Computed values

Task: estimate the BEEF-vdW result for the (100) face of tetragonal Ni2AuIn2 (P4/mbm) (13.7 Å film).
Answer: density of states N(E) averaged over approximately E_F ± 0.2 eV 0.548 states/eV per atom

Q: What does r²SCAN give for the (110) face of tetragonal FePtCu2 (P4mm) (7.6 Å film)?
A: The density of states N(E) averaged over approximately E_F ± 0.2 eV is 0.609 states/eV per atom, the spin polarization near the Fermi level is -43.19 % and the largest local spin magnetic moment μ_spin is 3.239 μ_B.

Q: What does HSE give for the (100) surface of ScNb2Si2 (P4/mbm) (17.1 Å film)?
A: The density of states N(E) averaged over approximately E_F ± 0.2 eV is 0.451 states/eV per atom.

Q: What does LDA give for the (100) face of tetragonal SrPd2GaSi (P4/nmm) (4.3 Å film)?
A: The density of states N(E) averaged over approximately E_F ± 0.2 eV is 0.440 states/eV per atom.

Task: estimate the r²SCAN result for the (110) face of monoclinic Pd3Ni2 (C2/c) (8.2 Å film) (remark: doubtful).
Answer: density of states N(E) averaged over approximately E_F ± 0.2 eV 0.719 states/eV per atom

Q: What does TM give for tetragonal CaMnSb2 (P4/nmm) (remark: not the ground state)?
A: The density of states N(E) averaged over approximately E_F ± 0.2 eV is 0.564 states/eV per atom, the spin polarization near the Fermi level is -2.11 % and the largest local spin magnetic moment μ_spin is 3.355 μ_B.

Q: What does BEEF-vdW give for the (100) surface of TiV2Mn (Immm) (5.8 Å film)?
A: The density of states N(E) averaged over approximately E_F ± 0.2 eV is 1.183 states/eV per atom, the spin polarization near the Fermi level is 20.86 % and the largest local spin magnetic moment μ_spin is 3.228 μ_B.

Q: What does HSE give for the (10-11) face of rhombohedral Mg4Au2Sn (R-3m) (11.9 Å film)?
A: The density of states N(E) averaged over approximately E_F ± 0.2 eV is 0.296 states/eV per atom.

Task: estimate the GGA-PBEsol result for the (110) face of tetragonal NbCu2Zn3 (P4/mmm) (8.0 Å film).
Answer: density of states N(E) averaged over approximately E_F ± 0.2 eV 0.455 states/eV per atom

Task: estimate the PBEsol+D3(BJ) result for tetragonal Ga2Sn2Bi (I4/mmm).
Answer: density of states N(E) averaged over approximately E_F ± 0.2 eV 0.576 states/eV per atom

Q: What does r²SCAN give for the (11-20) surface of Ag2AuIn (P3m1) (4.5 Å film) (remark: doubtful)?
A: The density of states N(E) averaged over approximately E_F ± 0.2 eV is 0.408 states/eV per atom.

Q: What does LDA give for the (010) face of MoPt2-type WPt2 (5.9 Å film)?
A: The density of states N(E) averaged over approximately E_F ± 0.2 eV is 1.367 states/eV per atom.

Task: estimate the HSE12s result for the (101) surface of Co4CuAl5 (P4/mmm) (11.1 Å film).
Answer: density of states N(E) averaged over approximately E_F ± 0.2 eV 0.211 states/eV per atom, spin polarization near the Fermi level -25.78 % and largest local spin magnetic moment μ_spin 2.053 μ_B

Task: estimate the r²SCAN result for the (110) surface of Pd5Sn2 (Ibam) (11.5 Å film).
Answer: density of states N(E) averaged over approximately E_F ± 0.2 eV 0.436 states/eV per atom

Q: What does LDA give for the (110) surface of Mg4ZrAg5 (P4/mmm) (4.5 Å film)?
A: The density of states N(E) averaged over approximately E_F ± 0.2 eV is 0.760 states/eV per atom.

Task: estimate the r²SCAN result for the (10-10) face of hexagonal Mg2MnNi3 (P63/mmc) (4.2 Å film).
Answer: density of states N(E) averaged over approximately E_F ± 0.2 eV 0.608 states/eV per atom, spin polarization near the Fermi level -42.37 % and largest local spin magnetic moment μ_spin 3.659 μ_B